Within DFT-PBEsol, the (100) intermetallic NiCu2Al surface (I-4m2) (7.2 Å thick film) (remark: doubtful) is found to have a D(E) averaged from about 0.2 eV below to about 0.2 eV above EF of 0.404 states/eV per atom. Within SG4, a (11-20) film of HgAsP (about 9 Å thick (on the ordered crystal's own axes)) is found to have an IP of 4.48 eV.